* Al3 Co1 Ni2 Zr3(10-10) surface in No. 189, thickness t = 17.6 Å: r²SCAN density of states within about 0.2 eV of the Fermi level 0.715 states/eV per atom